{"compound": "Ba2AuInO4", "space_group": "P4/mmm", "system": "Al substituting for In, 1 in 4", "method": "mBEEF", "theoretical largest gap near E_F [eV]": 2.339, "theoretical ε(lowest unoccupied) − ε(highest occupied) [eV]": 2.339}
{"compound": "Y3MnAlPS6", "space_group": "P1", "system": "middle pair", "method": "evGW0@r2SCAN", "remark": "not the ground state", "theoretical largest gap near E_F [eV]": 1.033, "theoretical ε(lowest unoccupied) − ε(highest occupied) [eV]": 1.033}
{"compound": "6H-carborundum", "space_group": "P6₃mc", "method": "HISS", "theoretical largest gap near E_F [eV]": 3.449, "theoretical ε(lowest unoccupied) − ε(highest occupied) [eV]": 3.449, "observed": "band gap = 2.86 eV (6H, 300 K)"}
{"compound": "Bi₆TeO₁₂", "space_group": "R-3", "system": "S_O (next to 1 Te), 1 in 24", "method": "B3LYP", "theoretical largest gap near E_F [eV]": 3.669, "theoretical ε(lowest unoccupied) − ε(highest occupied) [eV]": 3.669}
{"compound": "CaYSe₂F", "space_group": "P4/nmm", "method": "mBEEF", "theoretical largest gap near E_F [eV]": 0.337, "theoretical ε(lowest unoccupied) − ε(highest occupied) [eV]": 0.337}
{"compound": "Cs₂Ba₃Cu₂Sb₂S₁₀", "space_group": "P-1", "system": "Ge_Sb, 1 in 4", "method": "r2SCAN+D3(BJ)-ATM", "theoretical largest gap near E_F [eV]": 1.357, "theoretical ε(lowest unoccupied) − ε(highest occupied) [eV]": 0.087}
{"compound": "Sc₃VO₆", "space_group": "R-3", "system": "Zr_Sc, 8.33% Zr", "method": "HSE06 hybrid DFT", "remark": "doubtful", "theoretical largest gap near E_F [eV]": 1.703}
{"compound": "InAl₇PAs₇", "space_group": "Cm", "system": "P_As⁰ (site 2 of 5), 32-atom cell", "method": "DD-RSH-CAM", "theoretical largest gap near E_F [eV]": 2.126, "theoretical ε(lowest unoccupied) − ε(highest occupied) [eV]": 2.126}